With r²SCAN + T-matrix and Boltzmann transport, we obtain for substitutional phosphorus on the oxygen site (P_O) in rhombohedral ZnInGaO₄ (indium gallium zinc oxide) (R3m, no. 160) (ordered crystal model, O site in a 3 Ga/1 Zn coordination shell, off-centre relaxation of P, defect charge q = +1, N_def = 1×10^20 cm^-3, phonon-electron scattering omitted) (remark: this method missed its lab check on dopants that give free carriers; the real, disordered material conducts heat much less well) a mean phonon-defect scattering rate at 1.5 THz (mass perturbation only) of 0.024 ns⁻¹. With HSE06 (partly with r²SCAN force constants) + T-matrix and Boltzmann transport, we obtain for substitutional lanthanum on the indium site (La_In) in cubic indium arsenide (F4̄3m, no. 216) (electrically neutral, 1x10^20 defects/cc) (remark: the same calculation in r2SCAN missed its lab check; from a small supercell, whose images affect the defect strongly) a mean phonon-defect scattering rate at 0.5 THz (mass perturbation only) of 0.0026 ns⁻¹, a mean phonon-defect scattering rate at 1 THz (mass perturbation only) of 0.079 ns⁻¹, a mean phonon-defect scattering rate at 1.5 THz (mass perturbation only) of 1.8 ns⁻¹ and a mean phonon-defect scattering rate at 2 THz (mass perturbation only) of 1.9 ns⁻¹.